Computed values

Crystal & Space group & Theory & Crystal density [g/cm3] & E_hull (compound itself excluded from the hull) [meV/atom] & Atomisation energy per atom [eV/atom] & Electronic DOS g(E_F) [per eV per atom] \\
\hline
gold oxide AuO2 & No. 136 & r2SCAN+rVV10 & 10.84 & 214 & 3.11 & 0.27 \\